Computed values

According to GGA-PBE, Mg2N4SiSn (space group I-4) (+1.6% axial strain along [001] at fixed cross-section) has a hole effective mass m_h* harmonically averaged over directions of 1.142 mₑ, an energy difference ΔE with respect to the unstrained lattice of 1.807 meV/atom and an axial stress under uniaxial loading (tensile positive) of 2.900 GPa.